Computed values

* BiNiIn2O6 [R3, No. 146]: r2SCAN+U absolute value of the spin moment μS at the Ni site (SOC included) 1.67 μB, total spin moment (SOC included) 1.20 μB per formula unit
* Tl2NpCl6 [P21/c]: r2SCAN+U absolute value of the spin moment μS at the Np site (SOC included) 2.73 μB, total spin moment (SOC included) 2.87 μB per formula unit
* MnRuIrGa [F-43m, No. 216]: r2SCAN absolute value of the spin moment μS at the Mn site (SOC included) 3.44 μB
* K2SrNpS4 [P2/m]: r2SCAN+rVV10 absolute value of the spin moment μS at the Np site (SOC included) 2.79 μB, total spin moment (SOC included) 2.87 μB per formula unit
* RaCoTeO6 [C2, No. 5]: r2SCAN+U absolute value of the spin moment μS at the Co site (SOC included) 0.97 μB
* NiPu2ZrS5 [Cmc21]: r2SCAN absolute value of the spin moment μS at the Ni site (SOC included) 0.20 μB, absolute value of the spin moment μS at the Pu site (SOC included) 4.57 μB
* Tl3Y2NpS6 [C2/m, No. 12]: r2SCAN+rVV10 absolute value of the spin moment μS at the Np site (SOC included) 3.44 μB
* CsCmS4 [P4/nbm, No. 125]: r2SCAN+rVV10 magnitude of the Cm spin magnetic moment with spin-orbit coupling 6.56 μB
* PaOAt2 [R3m, No. 160]: r2SCAN+rVV10 absolute value of the spin moment μS at the Pa site (SOC included) 0.60 μB, total spin moment (SOC included) 0.97 μB per formula unit
* Tl2CaPaTe4 [P2/m, No. 10]: r2SCAN+rVV10 absolute value of the spin moment μS at the Pa site (SOC included) 0.84 μB
* ZnIrTaO6 [P42nm, No. 102]: r2SCAN absolute value of the spin moment μS at the Ir site (SOC included) 0.66 μB
* PuCl4F [I4/m, No. 87]: r2SCAN+rVV10 absolute value of the spin moment μS at the Pu site (SOC included) 2.86 μB
* Tl9GdSe6 [I4/m, No. 87]: r2SCAN+rVV10 absolute value of the spin moment μS at the Gd site (SOC included) 6.96 μB, total spin moment (SOC included) 6.98 μB per formula unit
* ZnNiSnO4 [Imma]: r2SCAN+U absolute value of the spin moment μS at the Ni site (SOC included) 1.69 μB
* CaCuVTe3 [P21/m]: r2SCAN+rVV10 absolute value of the spin moment μS at the V site (SOC included) 2.27 μB, total spin moment (SOC included) 2.14 μB per formula unit
* LaNi2Pt3 [P6/mmm, No. 191]: r2SCAN absolute value of the spin moment μS at the Ni site (SOC included) 0.00 μB
* Fe5Pt6Ge [Immm, No. 71]: r2SCAN absolute value of the spin moment μS at the Fe site (SOC included) 3.27 μB, absolute value of the spin moment μS at the Pt site (SOC included) 0.33 μB, total spin moment (SOC included) 17.74 μB per formula unit
* Ba2FePaS5 [Cmc21]: r2SCAN+rVV10 absolute value of the spin moment μS at the Fe site (SOC included) 3.01 μB
* Rb2NpCl6 [Fm-3m]: r2SCAN+U absolute value of the spin moment μS at the Np site (SOC included) 2.72 μB, total spin moment (SOC included) 2.88 μB per formula unit
* Cs2U3ReO12 [R-3m]: r2SCAN+U absolute value of the spin moment μS at the U site (SOC included) 0.83 μB
* Ti4PdBi [C2/m, No. 12]: r2SCAN absolute value of the spin moment μS at the Ti site (SOC included) 0.12 μB, total spin moment (SOC included) 0.62 μB per formula unit
* Y5In2Bi [I4/mcm, No. 140]: r2SCAN absolute value of the spin moment μS at the Y site (SOC included) 0.20 μB, total spin moment (SOC included) 2.08 μB per formula unit
* FeRhPtGa [I-4m2, No. 119]: r2SCAN absolute value of the spin moment μS at the Fe site (SOC included) 3.37 μB, absolute value of the spin moment μS at the Rh site (SOC included) 0.52 μB, absolute value of the spin moment μS at the Pt site (SOC included) 0.26 μB, total spin moment (SOC included) 4.04 μB per formula unit
* CaLa2Ni2Pt7 [R-3m, No. 166]: r2SCAN absolute value of the spin moment μS at the Ni site (SOC included) 0.63 μB